According to ωB97X-D3(BJ), gaseous HfOI⁻ (singlet, anion of: iodooxohafnium) has a Hf–O separation of 1.763 Å, a Hf–I separation of 2.800 Å and an I-Hf-O bond angle of 118 deg.

At the r2SCAN level, Sb_Al in InAl7N8 (space group Cm) (ordered compound, not a random alloy, Wyckoff site 2a, 4 × N at d_avg = 1.91 Å) shows a Q_Bader(Sb), q = +2 of 2.38 e, a Q_Bader(Sb), q = +1 of 1.86 e, a Q_Bader(Sb), q = 0 of 1.48 e and a Q_Bader(Sb), q = -1 of 0.87 e.

According to r2SCAN-D4//PBE0-D3(BJ), the gas-phase reaction Hf(MeCp)2Me(OMe) + H2O → Hf(MeCp)2Me(OH) + MeOH (remark: not checked against measurements; the barrier from the reactants' complex may be much higher) has a H_TS − ΣH(separated reactants) at 298 K, one step of 15.4 kJ/mol.

According to r2SCAN+rVV10//rev-vdW-DF2, the reaction Ta(NH)F5* + H* → Ta(NH)F4* + HF* on N-terminated ε-TaN(10-11) (remark: the same calculation in rev-vdW-DF2 missed its lab check; freeing the products takes more than this barrier; the barrier may be far too high, as the path may not begin at the reactant's lowest pose; only an estimate, as no saddle converged; a reactant or product has no intact minimum) has an activation barrier with respect to the separately adsorbed reactants of 1.42 eV.

According to r2SCAN, a Zn atom (bonded to 5 O; to 4 O without the defect; 2.62 Å from the defect) at an O vacancy holding two H (charge 0; as two H on metals; the missing O was bonded to 1 Ga and 3 Zn; nearest metals Zn at 2.0 Å, Zn at 2.1 Å, Ga at 2.6 Å, Zn at 2.8 Å and Zn at 3.3 Å) in amorphous multicomponent oxide with In, Ga and Zn cations in a mole ratio of 1:3:6 (remark: not checked against measurements; a learned potential made the glass; with the core hole its sign may differ) has an initial-state Zn 1s core-level binding energy shift relative to the Zn average in the defect-free film of 0.14 eV and a change in the atom's initial-state Zn 1s binding energy on introducing the defect of 0.01 eV.

According to HISS, interstitial H in amorphous Ga-Zn oxide (Ga:Zn = 1:2) (Fermi level at the conduction band minimum, against ½H2) (remark: a learned potential made the glass; not checked against measurements) has a std. dev. of formation energy over sites, q = +1 of 0.27 eV and a site-to-site standard deviation of the defect formation energy (q = -1, hydride only for q = -1) of 0.31 eV.

According to r2SCAN + Boltzmann transport, beta-lithium aluminide (space group Fd-3m) (remark: this method missed its lab check) has a phonon-limited electrical resistivity at 295 K of 38.4 μΩ cm, a phonon-limited electrical resistivity at 373 K of 47.5 μΩ cm and a phonon-limited electrical resistivity at 673 K of 69.5 μΩ cm.

At the RPBE level, adsorbed CH2 on clean RuAl(110) (molecularly adsorbed at 1.00 per nm²) (remark: the same calculation in r2SCAN+rVV10 missed its lab check) shows an adsorbate binding energy E_b (more negative = stronger binding) of -3.93 eV.

According to r2SCAN+rVV10, (Mg, Ti)-codoped w-AlN with Mg on 16.7% and Ti on 16.7% of cation sites ((0001) film, -1% biaxial strain, one Al32Mg8Ti8N48 SQS, single-domain) (remark: this method missed its lab check) has a piezoelectric modulus d33,f of a laterally clamped film along the surface normal of 5.54 pm/V.

At the ωB97M-V//ωB97X-D3(BJ) level, the gas-phase dissociative ionization e⁻ + AlHMe → AlMe + H⁺ + 2 e⁻ (remark: not checked against measurements) shows a thermochemical onset at 0 K of 15.29 eV.

According to r2SCAN+rVV10, the reaction BCl* → B* + Cl* (decomposition of an adsorbed fragment; the group's Cl moves to a surface Ge atom that is three or more bonds from its site) bridging neighbouring atoms of two dimers in one row (Ge and Ge) on Ge-terminated Si(001)-(2×1), clean apart from the reaction site, with Ge as the top atomic layer (cell cross-section 2.36 nm² parallel to the surface) (remark: this method missed its lab check on barriers; the surface rearranged as it relaxed) has an activation energy of 1.27 eV and a reverse barrier of 0.36 eV.

According to G₀W₀@r2SCAN + r2SCAN+rVV10 relaxation energies, O_i in 2H-molybdenum diselenide (space group P63/mmc) (remark: a lower state may be missing; a charge may not be stable; not converged with the cell's size; not checked against measurements) has a trap level E_t − E_v (-/0) of 1.33 eV.